Task: estimate the r²SCAN+rVV10 with HSE06 band edges result for 1L-ZrSe$_{2}$/1L-HfS$_{2}$.
Answer: conduction-band edge of ZrSe$_{2}$ above that of HfS$_{2}$ -0.059 eV

Task: estimate the r²SCAN+rVV10 with HSE06 band edges result for 1L-W$_{0.25}$Mo$_{0.75}$Se$_{2}$/1L-WTeS.
Answer: conduction-band edge of W0.25Mo0.75Se2 above that of WTeS 0.614 eV

Task: estimate the r²SCAN+rVV10 with HSE06 band edges result for 1L-W$_{0.25}$Mo$_{0.75}$S$_{2}$/1L-SnSe$_{2}$.
Answer: conduction-band edge of W0.25Mo0.75S2 above that of SnSe2 0.963 eV

Q: What does r²SCAN+rVV10 with HSE06 band edges give for 1L-WSeS/1L-ZrSeS?
A: The conduction-band edge of WSeS above that of ZrSeS is 0.856 eV.

Q: What does r²SCAN+rVV10 with HSE06 band edges give for WSe2 on PtSeS?
A: The conduction-band edge of WSe$_{2}$ above that of PtSeS is 0.972 eV.

Task: estimate the r²SCAN+rVV10 with HSE06 band edges result for WSTe on GeSe.
Answer: conduction-band edge of WSTe above that of GeSe 0.140 eV

Q: What does r²SCAN+rVV10 with HSE06 band edges give for 1L-MoTeSe/1L-W$_{0.75}$Mo$_{0.25}$S$_{2}$?
A: The conduction-band edge of MoTeSe above that of W0.75Mo0.25S2 is -0.249 eV.

Q: What does r²SCAN+rVV10 with HSE06 band edges give for 1L-ZrS$_{3}$/1L-Sb$_{2}$Te$_{2}$Se?
A: The conduction-band edge of ZrS$_{3}$ above that of Sb$_{2}$Te$_{2}$Se is -0.116 eV.

Task: estimate the r²SCAN+rVV10 with HSE06 band edges result for 1L-WSeTe/1L-CdPSe$_{3}$.
Answer: conduction-band edge of WSeTe above that of CdPSe$_{3}$ 0.696 eV

Task: estimate the r²SCAN+rVV10 with HSE06 band edges result for PtSeS on WSSe.
Answer: conduction-band edge of PtSeS above that of WSSe -1.189 eV

Task: estimate the r²SCAN+rVV10 with HSE06 band edges result for 1L-WSe$_{2}$/1L-HfNCl.
Answer: conduction-band edge of WSe$_{2}$ above that of HfNCl 0.592 eV

Q: What does r²SCAN+rVV10 with HSE06 band edges give for 1L-SnSe$_{2}$/1L-SnS$_{2}$?
A: The conduction-band edge of SnSe$_{2}$ above that of SnS$_{2}$ is -0.135 eV.

Task: estimate the r²SCAN+rVV10 with HSE06 band edges result for 1L-MoSeS/1L-MoSe$_{2}$.
Answer: conduction-band edge of MoSeS above that of MoSe$_{2}$ -0.497 eV

Q: What does r²SCAN+rVV10 with HSE06 band edges give for GaS on WSSe?
A: The conduction-band edge of GaS above that of WSSe is -0.196 eV.

Q: What does r²SCAN+rVV10 with HSE06 band edges give for 1L-HfS$_{2}$/1L-MgAl$_{2}$Se$_{4}$?
A: The conduction-band edge of HfS$_{2}$ above that of MgAl$_{2}$Se$_{4}$ is -1.601 eV.

Q: What does r²SCAN+rVV10 with HSE06 band edges give for 1L-ZrNCl/1L-SbI$_{3}$?
A: The conduction-band edge of ZrNCl above that of SbI$_{3}$ is -0.490 eV.

Task: estimate the r²SCAN+rVV10 with HSE06 band edges result for 1L-WSTe/1L-MoTeS (remark: unreliable, as it has next to no gap).
Answer: conduction-band edge of WSTe above that of MoTeS 1.310 eV

Task: estimate the r²SCAN+rVV10 with HSE06 band edges result for 1L-HfSe$_{2}$/1L-MoSe$_{2}$.
Answer: conduction-band edge of HfSe$_{2}$ above that of MoSe$_{2}$ -0.906 eV